Simulation summary

* fully passivated Ge(100)-2×1 with one OH on each dimer atom along one side of the row and one H on each along the other, band of the Hf-N stretch of N bonded to two C and Hf (mixed with the rock of CH3 bonded to N; 2 modes per cell) at the reacting site after the step O-H* + Hf(NMe2)4 → O-Hf(NMe2)3* + HNMe2, cell covering 1.3 square nanometres: r2SCAN+rVV10 (remark: not checked against measurements; this method's intensities are noisy on Si and Ge, and weak ones by twofold or more; the product may have lower forms) infrared band strength per cell for out-of-plane polarisation 17 km/mol
* ion-pair production in the gas phase (e + BFBr2 → BFBr⁺ + Br⁻ + e): r2SCAN-D4//ωB97X-D3(BJ) (remark: not checked against measurements) thermodynamic energy threshold E_thr at 0 K 8.75 eV